Calculated properties

zero-bias junction of w-ZnO(0001) with N-terminated VN(111) on both sides, 8 cation planes thick, rock-salt VN strained to fit the film, abrupt single-domain model; r²SCAN+rVV10 (remark: not checked against measurements); mean bulk cation–anion polar displacement along the out-of-plane direction 0.63 Å